DFT results

Ti5Al in Cmmm was studied in PBEsol (remark: doubtful), where its electron-phonon coupling constant λ equals 0.812 and its electrons' mean free path at 300 K equals 1.435 nm.
Within r2SCAN, Cd5MgS4Te2 in P3m1 is found to have a formation energy of -0.83 eV per atom.